According to DFT-HSE06, Ba$_2$N$_6$IBr [#6] has an average distance from the I site to its 16 nearest neighbors of 3.664 Å.